DFT results

r²SCAN predicts that a neutral F vacancy (next to 1 Cu and 1 Ni) in Tl2CuNiF6 (space group P4/mmm) (30-atom cell) (remark: not the ground state) has a mean outward shift of the defect site's first shell of neighbours of 0.039 Å and a largest shift of a host atom of 0.103 Å. HSE06 gives CoAs2O6 (11-20) (space group P-31m, no. 162) (t_film = 4.8 Å) (remark: not the ground state) a calculated band gap of 3.5 eV. HLE17 predicts that a neutral vacant P site in SrInP (space group P3m1, no. 156) (cell size N_atoms = 27) (remark: doubtful) has a net spin moment of the cell of 0.250 μB and a largest spin moment on one atom of 0.011 μB. HSE06 predicts that Ag substituting for Nb in fergusonite LuNbO4 (space group C2/c, no. 15) (1 out of 4) has a substitution energy of 14.2 eV. r²SCAN predicts that TiVSn (space group I4/mmm) has a lattice constant a of 3.847 Å, a lattice constant c of 14.37 Å, a density of 6.795 g/cm³, a mean distance to the nearest neighbour of 2.735 Å and a shortest distance between two atoms of 2.720 Å. r²SCAN+D3(BJ) predicts that a neutral Mo vacancy (site 2 of 4) in Mo4S7Te (space group Cm) (24-atom cell, from the pure elements) has a defect formation energy of 5.4 eV. PET-OMat-S (machine-learned potential) predicts that AuGa (11-20) (space group P6_3/mmc, no. 194) (t_film = 7.7 Å) has a surface energy of 0.6 J/m2. OFR2 predicts that Mg4MoW3N8 (space group Imm2, no. 44) (remark: doubtful: it includes the strain energy of another functional's geometry) has an energy of mixing from MgMoN2 and MgWN2 in the P63/mmc structure of -1.548 meV/atom. GGA-PBEsol predicts that Li substituting for vanadium in B2 VRu (1 out of 16) has a density of states within about 0.4 eV of the Fermi level of 1.275 states/eV per atom. HSE06+D3 gives a 2D sheet of InGaSSe (space group P3m1, no. 156) (N = 4 layers) a cleavage energy of 0.2 J/m2. HSE06 gives Pd5Zn6 (110) (space group C2/m, no. 12) (t_film = 10.5 Å) a work function of 4.0 eV. mTASK predicts that a 2D sheet of Ag2HfCl6 (space group P-31m, no. 162) (1-layer) has an ionization energy of 7.0 eV.